Computed values

Compound, Space group, Theory, Result
ZrN2I4, P-1, r2SCAN+rVV10, "conduction-band density-of-states effective mass 4.4 mₑ; effective density of states for electrons at T = 300 K 2.3e+20 per cm³; energy separation to the next conduction band 1.28 eV; effective mass of a hole (m*h) 0.89 mₑ; m*_DOS,h 1.5 mₑ; NV (300 K) 4.7e+19 per cm³"
BaAgBr3, C2/m, r2SCAN+rVV10, theoretical minimum direct band gap 3.27 eV
NiCo3Cr8S16, R3m, r²SCAN, CBM effective mass 8.80 mₑ
BaTi3(BO3)4, C2, HSE06, size of the largest magnetic moment inside any titanium atomic sphere 0.68 Bohr magnetons
Hf4Ru7Si6, Im-3m, r²SCAN, Hf-5d N(EF) per eV per Hf atom 0.22; Ru-4d N(EF) per eV per Ru atom 0.49; Si-3p N(EF) per eV per Si atom 0.24
BaPuN2, P6_3/mmc, r²SCAN, "optical dielectric constant (real part, 633 nm) 5.8; imaginary dielectric function ε2(633 nm) 7.7"
Ca3HfPd4, P4/mmm, r²SCAN, absorption cross section per unit volume of a small sphere in water from 400 to 700 nm 37 μm²/μm³; absorption cross section per unit volume of a small sphere in water from 700 to 1350 nm 4.0 μm²/μm³
MgIn2(BO3)2, P-1, r²SCAN, average QTAIM atomic volume of Mg 4.9 Å^3; average QTAIM atomic volume of In 17.0 Å^3; average QTAIM atomic volume of B 1.6 Å^3; average QTAIM atomic volume of O 14.9 Å^3
MnTaV2O8, Cmmm, r2SCAN+U, Mn 3d orbital occupancy per atom 4.9; normalized first moment of the occupied Mn 3d projected density of states about the VBM -4.27 eV; Ta 5d orbital occupancy per atom 2.2; normalized first moment of the occupied Ta 5d projected density of states about the VBM -5.40 eV; V 3d orbital occupancy per atom 2.9; normalized first moment of the occupied V 3d projected density of states about the VBM -3.55 eV
CaYGe2, Amm2, r²SCAN, dNN(Ge–Ge) 2.62 Å; nearest-neighbour bond length d(Ca–Ge) 3.00 Å; nearest-neighbour bond length d(Y–Ge) 3.02 Å
La2Rh2Sb, P4/mbm, r²SCAN, "optical dielectric constant (real part, 633 nm) 1.1; imaginary dielectric function ε2(633 nm) 21"
Ca2Pt5Be4, Fmmm, r²SCAN, Pt 5d orbital occupancy per atom 9.0; EF-referenced center of mass of the occupied Pt 5d partial DOS -3.76 eV
Na9O2Br3, P-3m1, r²SCAN, E(VB) − E(VB−1) 2.41 eV
Sr4PbCl10, I4/m, r2SCAN+rVV10, basal-plane hole effective mass 8.2 mₑ; effective hole mass along the crystallographic c axis 1.3 mₑ
CuInZrS3, P2_1/m, r²SCAN, modulus of the indium nuclear quadrupole coupling e²Qq/h 44.5 MHz; position of the highest-frequency peak in the indium NQR spectrum 7.17 MHz; main component Vzz of the EFG tensor at Zr -2.57 ×10²¹ V/m²; EFG asymmetry parameter η at the Zr site 0.68; modulus of the zirconium nuclear quadrupole coupling e²Qq/h 11.0 MHz; position of the highest-frequency peak in the zirconium NQR spectrum 3.06 MHz
YHf2NiCu2Al3, Amm2, r²SCAN, CIELAB lightness 77; a* 1; CIE 1976 b* coordinate 0.00; C* (CIELAB color) 1